With r²SCAN, we obtain for Lu4SnN2S (space group P-6m2) (on the lattice of Sc4SnN2S) a resistivity at 300 K of 16.9 μΩ cm.